When the reaction [C8H17S]* + HfCp(NMe2)3 → NMe2* + [C8H17S]Hf(C5H5)(NMe2)2 (HfCp(NMe2)3 = (cyclopentadienyl)tris(dimethylamido)hafnium) at a full inhibitor layer of 1-octanethiol (bound by OctSH → C8H17S* + ½ H2; 6.1 per nm²), less one molecule per cell, on W(110) (clean surface) (1.48 nm² cell, gas at 10 Pa) is calculated with transition-state theory on rev-vdW-DF2//r2SCAN+rVV10 (remark: not checked against measurements; an inhibitor lifts off the surface, over an unknown barrier; from a constrained structure, not a true saddle; the final products' energy is unknown; with estimated vibrations), the log10 of the site-normalised net rate (s⁻¹) at 150 °C, parallel reactions not considered is -81.1, the log10 of the site-normalised net rate (s⁻¹) at 250 °C, parallel reactions not considered is -67.0 and the log10 of the site-normalised net rate (s⁻¹) at 350 °C, parallel reactions not considered is -57.4.